Simulation summary

Compound; Symmetry; Method; Result
Cu2MgF8; P21/c; hybrid DFT (HSE06); theoretical band gap 3.40 eV
Cu3Sb(PO4)4; Pm; DFT (r2SCAN); "electron density of states mass 5.0 m_e; effective density of conduction states at 300 K 2.8e+20 per cm³; distance to the next conduction band of its spin 0.56 eV; hole mass 4.5 m_e; hole density of states mass 6.0 m_e; effective density of valence states at 300 K 3.7e+20 per cm³"